First-principles data

We ran DD-PBE0 on HSE06 geometries on oxygen-site sulfur in alpha-quartz O2Si (charge +1, spin 1/2, about C1 symmetry, nucleus: O with 2 Si at 1.59 to 1.64 Å, 2.9 Å from the atom with the most spin) and found that its a_iso(¹⁷O) is -2.51 MHz, its anisotropic ¹⁷O hyperfine coupling constant b (A∥ = a + 2b) is -4.00 MHz, its electric quadrupole interaction constant eQV_zz/h of O-17 is -5.43 MHz and its ∫(ρ↑ − ρ↓) dV over the atom's Voronoi cell is 0.021 electrons.